DFT results

crystal, symmetry, system, theory, volume [Å³ per atom]
Al7As4Sb3, R3, +1.6% uniaxial strain along [0001], r2SCAN meta-GGA, 26